{"compound": "MnCd2Te3", "space_group": "No. 156", "system": "start: HSE06", "method": "DFT (HSE06)", "band gap of the HSE06 run from which G0W0 starts [eV]": 1.97}
{"compound": "Cu2YSb2", "space_group": "No. 129", "method": "r²SCAN+rVV10", "energy of formation [eV/atom]": -0.36}
{"compound": "Ga3AgAs2Se2", "space_group": "No. 115", "method": "r²SCAN+rVV10", "lattice thermal conductivity along a at 300 K by the Boltzmann equation in r2SCAN [W/(m K)]": 2.81, "lattice thermal conductivity along b at 300 K by the Boltzmann equation in r2SCAN [W/(m K)]": 2.81, "lattice thermal conductivity along c at 300 K by the Boltzmann equation in r2SCAN [W/(m K)]": 0.80, "free path beyond which half of the heat is carried at 300 K by the Boltzmann equation in r2SCAN [nm]": 10.8, "mean lattice thermal conductivity with one isotope of each element at 300 K by the Boltzmann equation in r2SCAN [W/(m K)]": 2.16, "share of the heat-carrying phonons' scattering that is by four-phonon collisions at 300 K by the Boltzmann equation in r2SCAN [%]": 24.4}
{"compound": "VTiP", "space_group": "No. 62", "system": "(001) surface plane", "method": "DFT-r2SCAN", "work function [eV]": 4.12}
{"compound": "Mo2Tl3LiO8", "space_group": "No. 186", "method": "G0W0 with the Bethe-Salpeter equation (from r²SCAN)", "calculated optical gap by G0W0 and the Bethe-Salpeter equation [eV]": 4.51, "energy of the lowest direct exciton by G0W0 and the Bethe-Salpeter equation [eV]": 4.60, "calculated binding energy of the exciton that the optical gap counts [eV]": 1.27}
{"compound": "AuLa5Te4", "space_group": "No. 87", "method": "r²SCAN+rVV10", "volume [Å³/atom]": 33.0}
{"compound": "In5As3Se3", "space_group": "No. 25", "method": "G0W0@r²SCAN, with spin-orbit coupling where it matters, at 300 K", "density-of-states mass of the holes by G0W0 [mₑ]": 1.87}
{"compound": "Ta4ScC4", "space_group": "No. 87", "method": "DFT-r2SCAN", "energy of formation [eV/atom]": -0.79}
{"compound": "Hg2Sc2Y2O", "space_group": "No. 139", "method": "DFT-r2SCAN", "net moment [μB/atom]": 0.00}
{"compound": "Ta3Se2S4", "space_group": "No. 12", "method": "r²SCAN+rVV10", "shear modulus [GPa]": 31, "Young's modulus [GPa]": 77}
{"compound": "spinel mercury chromite", "method": "DFT-r2SCAN", "free path beyond which half of the heat is carried at 300 K by the Boltzmann equation in r2SCAN [nm]": 14.0, "share of the heat-carrying phonons' scattering that is by four-phonon collisions at 300 K by the Boltzmann equation in r2SCAN [%]": 9.0}
{"compound": "BaMgCrF7", "space_group": "P21/c", "method": "r²SCAN+U", "density [g/cm³]": 4.46, "energy above competing phases [meV/atom]": 8}